Calculated properties

According to r²SCAN, HfZr2C in C2221 has a mass density of 8.23 g/cm3, a decomposition energy ΔE<sub>d</sub> (compound minus competing phases) of 127 meV per atom, a cohesive energy (E<sub>coh</sub>) of 6.79 eV per atom and a density of states at the Fermi energy of 0.76 per eV per atom.
According to r²SCAN, Cu<sub>2</sub>HfO<sub>4</sub> in P-1 has a mass density of 8.05 g/cm3, a decomposition energy ΔE<sub>d</sub> (compound minus competing phases) of 43 meV per atom and a cohesive energy (E<sub>coh</sub>) of 5.67 eV per atom.
At the r²SCAN level, CrNiAg<sub>2</sub> in P4mm shows a mass density of 9.25 g/cm3, a decomposition energy ΔE<sub>d</sub> (compound minus competing phases) of 69 meV per atom, a cohesive energy (E<sub>coh</sub>) of 3.40 eV per atom and a density of states at the Fermi energy of 0.44 per eV per atom.
According to r²SCAN+U, Li<sub>3</sub>MgNi<sub>3</sub>RuO<sub>8</sub> in Cmm2 has a mass density of 5.20 g/cm3.
According to r²SCAN+U, ferric titanate (Fe<sub>2</sub>TiO<sub>5</sub>) in Pc has a mass density of 4.80 g/cm3. Measurements on Fe2TiO5 (pseudobrookite, Cmcm) find a density of 4.39 g/cm³ (calculated from unit cell, X-ray).
At the r²SCAN+rVV10 level, Pt<sub>3</sub>CuSnGe<sub>3</sub> in Pm shows a mass density of 12.06 g/cm3, a cohesive energy (E<sub>coh</sub>) of 5.10 eV per atom and a density of states at the Fermi energy of 0.292 per eV per atom.
According to r²SCAN, HfZr<sub>2</sub>N<sub>4</sub> in Cmc2<sub>1</sub> has a mass density of 8.16 g/cm3, a decomposition energy ΔE<sub>d</sub> (compound minus competing phases) of 16 meV per atom and a cohesive energy (E<sub>coh</sub>) of 7.09 eV per atom.
At the r²SCAN level, GaAlO3 in R3c shows a mass density of 5.32 g/cm3, a decomposition energy ΔE<sub>d</sub> (compound minus competing phases) of 15 meV per atom and a cohesive energy (E<sub>coh</sub>) of 5.67 eV per atom.
At the r²SCAN+rVV10 level, Zr10O14N2Se3 in I-4m2 shows a mass density of 6.14 g/cm3, a decomposition energy ΔE<sub>d</sub> (compound minus competing phases) of 86 meV per atom and a cohesive energy (E<sub>coh</sub>) of 7.21 eV per atom.
According to r²SCAN+rVV10, AgCuPtS<sub>2</sub> in P2 has a mass density of 8.22 g/cm3, a decomposition energy ΔE<sub>d</sub> (compound minus competing phases) of 35 meV per atom, a cohesive energy (E<sub>coh</sub>) of 4.20 eV per atom and a density of states at the Fermi energy of 0.32 per eV per atom.
According to r²SCAN, Zn3MoO5 in P1 has a mass density of 5.95 g/cm3, a decomposition energy ΔE<sub>d</sub> (compound minus competing phases) of 81 meV per atom and a cohesive energy (E<sub>coh</sub>) of 4.42 eV per atom.
According to r²SCAN, Au<sub>2</sub>RuO<sub>3</sub> in Pm has a mass density of 10.43 g/cm3, a decomposition energy ΔE<sub>d</sub> (compound minus competing phases) of 48 meV per atom, a cohesive energy (E<sub>coh</sub>) of 4.20 eV per atom and a density of states at the Fermi energy of 0.27 per eV per atom.